Calculated properties

At the HSE06 (relaxed in HSE06) level, H interstitial in amorphous In-Sn-Zn-O (In:Sn:Zn = 1:1:1) (number of atoms: 150, sample index: 5, Fermi level: CBM, reference: ½H2) (remark: a learned potential made the glass; the activation energy is too high, to judge by measurements on In-Ga-Zn oxides) shows an E_f + E_m (lowest formation energy, long-range migration barrier), q = +1 of 0.03 eV. According to DD-r²SCAN, the titanium-magnesium pair (Ti_Al–Mg_Al) in wurtzite AlN (energetically preferred configuration in each charge state) (remark: not checked against measurements) has a lowest principal value of the force dipole tensor at defect charge q = -1, Fermi level at the top of the valence band (positive when it dilates the crystal) of 2.1 eV, a median eigenvalue of P_ij for q = -1 and E_F = E_v (positive = lattice expansion) of 19.7 eV and a highest principal component of the elastic dipole tensor, P_max (charge state -1, Fermi level at the valence band maximum, positive for expansion of the host) of 20.6 eV. According to ωB97M-V//r²SCAN+rVV10, the ligand transfer F* + TiCl4 → Cl* + TiFCl3, which hands Cl to a top Zr atom (originally bonded to 6 F; already with 2 Cl in place of as many F) on β-ZrF4(100) surface (1.54 nm^2 surface supercell) (remark: not checked against measurements) has an E_ads before reaction (negative = bound) of -0.83 eV. At the HSE06//r²SCAN+rVV10 level, the removal of one surface atom as SiBr4(g) on initially clean Si(111)-(2×2) adatom–rest-atom surface after adsorption of 3.9 Br atoms per nm² (1.53 nm^2 surface supercell) (remark: not checked against measurements; an upper bound) shows an energy cost of removal at the easiest site found, with any ligands abstracted from the surface of 4.94 eV. According to HSE06 on r²SCAN geometries (VASP), substitutional N solute on the Se site at the (0001) deformation fault (I2) in hexagonal CdSe (P6_3mc) (charge state -1, relative to its bulk site on the lower-energy side of the polar fault) (remark: not checked against measurements; uncertain by about 0.01 eV from the potential step across the fault) has a site energy E_site in cubic (ABC) stacking at a distance of 0.4 Å from the central plane of the fault in the anion-face direction of 0.034 eV and a segregation energy in a cubic-stacked layer 3.1 Å from the fault centre towards the cation face of 0.013 eV. At the optB86b-vdW on r²SCAN geometries level, dissolved Fe in WN (Pm-3m) (rich limits set by the pure elements or spontaneous vacancies, ignoring other compounds) (remark: not checked against measurements; this route is in doubt) shows an equilibrium interstitial diffusion activation energy Q in the W-rich limit, measured from its lowest-energy site of 6.61 eV and an equilibrium interstitial diffusion activation energy Q in the N-rich limit, measured from its lowest-energy site of 6.61 eV. According to r²SCAN+rVV10, an isolated Co adatom on Al(111) with 25% Bi in the top layer (remark: this method missed its lab check on metal adatoms; probably depends on the cell's size; the added element's arrangement is assumed; one such structure, met by chance) has a ΔE_ads relative to the free atom, after incorporation into or rearrangement of the surface of -5.761 eV. At the r2SCAN level, an O atom (bonded to 1 In and 2 Zn; 3.67 Å from the defect) at an O vacancy with one H 2.2 Å away (charge -1; as H on metal; the missing O was bonded to 2 In and 1 Zn; the metals nearest to the vacant site are Zn at 1.7 Å, In at 1.7 Å, In at 1.9 Å, Zn at 3.1 Å and Zn at 3.5 Å) in In-Zn-O in the amorphous phase (In:Zn at. ratio 1:1) (remark: such values missed their lab check; a learned potential made the glass; it may ionize in a larger cell; metals trap two of the electrons, and in HSE06 such forms are almost never as stable as charge +1) shows a nuclear quadrupole coupling constant C_Q of ¹⁷O of 3.92 MHz and an EFG asymmetry parameter η of 0.69. According to optB88-vdW//rev-vdW-DF2, CH2CH2OH adsorbed on Ru(0001) already carrying 4.9 C2H5 adsorbates per square nanometre (cell cross-section 1.02 nm^2) (remark: the same calculation in rev-vdW-DF2 missed its lab check on clean surfaces; the layer has a lower arrangement that the search missed; the search may have missed a lower arrangement of the layer) has an E_f [CH4(g)/H2O(g)/H2(g) reference] of 1.61 eV and a change in E_ads with respect to the pristine surface (positive = less strongly bound) of 0.39 eV. At the r²SCAN+rVV10//rev-vdW-DF2 level, SiHCl3* → SiHCl2* + Cl* on Si-terminated C54-TiSi2(111) (8.8 preadsorbed Si/nm²) (cell cross-section 1.36 nm^2) (remark: not checked against measurements) shows a reaction energy for separately adsorbed reactants and products of -0.57 eV. According to PBEsol on r²SCAN geometries, Ru_i in amorphous CaMgSi2O6 (total charge +1, E_F halfway between the band edges, sample mean over cells with the metal at each cell's lowest-energy site) (remark: not checked against measurements; a learned potential made the glass) has a dissolution energy relative to bulk Ru of 4.33 eV and a solution energy (atomic Ru reference) of -3.44 eV. At the r²SCAN+rVV10 level, polar orthorhombic Hf0.5Zr0.5O2 (space group 29) with cation-site Sr at 3.12% and compensating O vacancies on 1.56% of the O sublattice ((111) layer biaxially strained by -2%, one Zr16Hf15SrO63 quasirandom cell, no configurational averaging) shows a mean interatomic distance from Sr to its bonded neighbors of 2.425 Å. At the rev-vdW-DF2 level, Si2H6 on Si-terminated tetragonal MoSi2(112) with 8.1 preadsorbed Cl atoms per nm² (cell cross-section 1.24 nm^2) (remark: the surface itself rearranges; the layer has a lower arrangement that the search missed; may include a further rebuilding of the surface) shows a net charge of the adsorbed species by Bader analysis of 0.03 e, a work function change upon adsorption, ΔΦ of -0.06 eV and a highest-frequency harmonic mode of the adsorbate of 2163 1/cm. At the HSE06 ΔSCF on r²SCAN+rVV10 geometries level, a C atom (in CH3; bonded to 3 H, and to Ti of the surface; one of 2 alike) of the adsorbed product of the step AlMe2* → AlMe* + Me* (earlier: AlMe3 monomer dissociates at its bond to Me) on bare anatase TiO2(101) (coverage 0.86 per nm²) (remark: its lab check passed, but had no case like this; the product may have lower forms) shows a C 1s BE (vs. E_vac of the adsorbate-free surface, one-point calibration to experiment) of 288.04 eV. According to PBEsol (partly with r²SCAN force constants) + T-matrix and Boltzmann transport, chromium substituting for gallium in beta-Ga2O3 (octahedral Ga site, charge state +1, 2 unpaired electrons, no free-carrier scattering, 1×10²⁰ cm⁻³, direction-averaged) (remark: the same calculation in r2SCAN missed its lab check on dopants that give free carriers; the defect's scattering is probably a little low; leaves out scattering by the defect's spin or reorientation; the change in the bonds probably reaches beyond the atoms calculated; sensitive to a small gap between the defect's levels) has a lattice thermal conductivity (T = 300 K, boundary mean free path Λ_b = 20 nm) of 5.34 W m-1 K-1, a lattice thermal conductivity (T = 300 K, boundary mean free path Λ_b = 100 nm) of 8.47 W m-1 K-1 and a lattice thermal conductivity (T = 300 K, boundary mean free path Λ_b = 1000 nm) of 12.7 W m-1 K-1. At the HSE06 level, sulfur substituting for oxygen in α-Al2O3 (R-3c) (charge +1, spin 1/2, about C2 symmetry, nucleus: S with 4 Al at 2.13 to 2.28 Å, part of the defect and with the most spin) (remark: this charge is never the stable one; the isotropic part lacks core polarization) shows an isotropic ³³S hyperfine constant of 25.4 MHz and a b(³³S) [A∥ = a + 2b] of 72.5 MHz. According to r²SCAN+rVV10, Mg-substituted BaTiO3 perovskite (1 Mg replacing Ti, 1 O vacancy, 8-f.u. cell) (lowest-energy configuration found, zero stress, space group Cm, pseudocubic axes with a ≤ b ≤ c) (remark: this method missed its lab check; the cell is polar, so this may be a frozen ferroelectric's response) has a wavenumber of the soft transverse optical phonon polarised along a of 129 1/cm, a frequency of the soft mode polarized along b of 129 1/cm, a soft TO mode frequency for E ∥ c of 168 1/cm, a fraction of the a-axis ionic permittivity due to the soft mode of 0.15, a soft-mode fraction of the ionic dielectric tensor component ε_ion,bb of 0.15 and a soft-mode fraction of the ionic dielectric constant along c of 0.26. According to r²SCAN+rVV10, a shorted capacitor of wurtzite Al0.67Sc0.33N (0001) on Ti-ended TiN(111) and under W(110) (8 cation planes thick, ordered alloy with zigzag chains of the rarer cation, rock-salt TiN and bcc W strained to fit the film, abrupt single-domain model, polarized away from the top interface, planes counted from the interface that the polarization points away from) (remark: not checked against measurements; the bottom electrode is strained by up to 5.6%) has a mean QTAIM charge of the cations in cation plane 1 of 2.18 e, a mean QTAIM charge of the cations in cation plane 2 of 2.22 e, a mean QTAIM charge of the cations in cation plane 3 of 2.22 e, a mean QTAIM charge of the cations in cation plane 4 of 2.22 e, a mean QTAIM charge of the cations in cation plane 5 of 2.22 e and a mean QTAIM charge of the cations in cation plane 6 of 2.22 e. According to rev-vdW-DF2, an antiparallel bilayer of WSi2N4 sliding from AbBcBbA BaAcAaB to AbBcBbA CbBaBbC stacking (stacking listed bottom to top, anions in uppercase) (remark: not checked against measurements) has a peak interlayer shear stress (out of AbBcBbA BaAcAaB stacking) of 1118 MPa. According to r²SCAN ΔSCF on r²SCAN+rVV10 geometries, a Si atom (in BrSi; bonded to Br, and to 4 Co of the surface) of reacted SiBr4 (split into BrSi (on Co) and 3 × Br (on Co)) on clean Co(0001) (adsorption density 1.19 nm⁻²) (remark: not checked against measurements; other products may be lower) has a work-function-corrected Si 2p3/2 binding energy shift vs. Si with 4 bonded Br neighbours in SiBr4 vapour (Φ of the adsorbate-free surface added) of -5.14 eV, an initial-state Si 2p3/2 binding energy shift (vs. Si bound to 4 Br in gaseous SiBr4, work function of the adsorbate-free surface added) of -1.92 eV and a final-state (FS) term of the Si 2p3/2 CLS (ref. Si bound to 4 Br in SiBr4 gas, adsorbate-free surface WF added) of -3.22 eV. At the HISS level, an O vacancy near the interface of orthorhombic HfO2(100) on amorphous Al2O3 (0.8 Å into the orthorhombic HfO2 from interface 1, at a site bonded to 1 Al + 2 Hf) (remark: one site in one model; the same calculation in HSE06 missed its lab check) shows a trap energy above the o-HfO2 valence band maximum, +2/+1 transition of 5.21 eV, a trap energy above the o-HfO2 valence band maximum, +1/0 transition of 5.36 eV, a trap energy above the o-HfO2 valence band maximum, 0/-1 transition of 6.30 eV and a trap energy above the o-HfO2 valence band maximum, -1/-2 transition of 6.38 eV. At the binary-encounter-Bethe (BEB) theory on G0W0 levels//ωB97X-D3(BJ) level, gaseous WCl5(OtBu) (name: (tert-butoxo)pentachlorotungsten) (remark: not checked against measurements) shows a maximum total EI cross section of 35.2 Å² and an E(σ_max) for electron-impact ionization of 72 eV. At the r²SCAN on r²SCAN+rVV10 geometries level, a surface Si atom (bonded to 3 N, and to O of the adsorbate; 0.4 Å above the adsorbate-free surface's top heavy atom; one of 2 alike) beside intact adsorbed O3 on clean β-Si3N4(10-10) surface (adsorption density 0.76 nm⁻²) (remark: a bond of the surface opens) shows a Bader effective charge of silicon in the ground state of 3.10 e, a Si Bader charge (core-hole state, incl. hole charge) of 3.12 e and a peak-to-peak variation of the initial-state silicon 2p3/2 shift among like atoms of 0.11 eV. At the r2SCAN level, an O atom (bonded to 4 Ga at 1.89 to 2.12 Å) in a-InGaZnO (In:Ga:Zn = 1:4:1) (defect-free, melt-quenched sample 8) (remark: such values missed their lab check; a learned potential made the glass) shows a nuclear quadrupole coupling constant C_Q of ¹⁷O of 1.87 MHz and an EFG asymmetry parameter η of 0.83. At the r²SCAN+rVV10//rev-vdW-DF2 level, splitting of SiH(CH3)3* into co-products SiH(CH3)2* and CH3* on the (111) face of platinum (remark: the same calculation in rev-vdW-DF2 missed its lab check; it probably has a faster way to split) shows a forward barrier E_a,fwd, referenced to the adsorbed reactant of 0.90 eV and a transition-state level on the energy profile, with the gas-phase reactant as zero of 0.25 eV. According to binary-encounter-Bethe (BEB) theory on Hartree-Fock orbitals with an ωB97M-V threshold, gaseous AlCl2(SH) (name: dichloro(sulfanyl)aluminium) (remark: this method missed its lab check) has a maximum total EI cross section of 12.2 Å². At the HISS level, the vacancy-tellurium pair (V_Ga–Te_As) in ZB GaAs (spin-polarized, total moment 1 μB at charge state -1 and 0 μB at charge state -2) (remark: the carrier changes its orbital on the way; such barriers missed their lab check, and real ones can be far lower) shows a Marcus electron-capture barrier, q = -1 of 0.42 eV and a Marcus barrier for hole capture in charge state -2 of 0.13 eV. According to rev-vdW-DF2, the band of the torsion of OH bonded to Si (one mode per cell) at the reacting site before the step Hf-O-H* + HfCl4 → Hf-O-HfCl3* + HCl (earlier: HfCl4 binds at O-H and loses Cl as HCl, then H2O replaces the grafted group's Cl with OH, releasing HCl (three times)) on low-cristobalite SiO2(101) (single-silanol coverage: 4.9 nm⁻²) (supercell cross-section 1.6 nm²) (remark: not checked against measurements) has an IR band intensity per simulation cell (electric field along the surface normal) of 18 km/mol. According to r2SCAN, rock salt GaN with Be on 8.33% of the cation sites and Ti on 8.33% of the cation sites (stress-free, one quasi-random Ga40Be4Ti4N48 cell) (remark: the same calculation in r2SCAN+rVV10 missed its lab check) has an E − E_wz of 790.3 meV per formula unit. According to ωB97X-D3(BJ), gaseous PCl2(hmds)⁺ (doublet, cation of: (bis(trimethylsilyl)amino)dichlorophosphine) has a max. Hirshfeld spin on any one Cl atom of 0.16 and a Hirshfeld spin population on the bis(trimethylsilyl)amido ligand of 0.20. According to r2SCAN, the gallium-phosphorus pair (Ga_i–P_N) in wurtzite GaN (P6_3mc) (spin-polarized, total moment 1 μB at charge state +2 and 0 μB at charge state +1) (remark: one charge is never the lowest (negative U)) has a ΔQ (+2/+1) of 4.45 amu^½ Å and a largest atomic displacement between the +2 and +1 charge states of 0.49 Å. According to HSE06, the nitrogen-germanium pair (N_O–Ge_La) in hexagonal La2O3 (P-3m1) (charge +3, spin 1/2, on the O site with 4 La at a mean 2.39 Å, about C1 symmetry, nucleus: O with 5 La at 2.42 to 2.99 Å, 3.08 Å from the atom with the most spin) has a net p-electron spin within the atom's projector augmented-wave sphere of 0.023 electrons.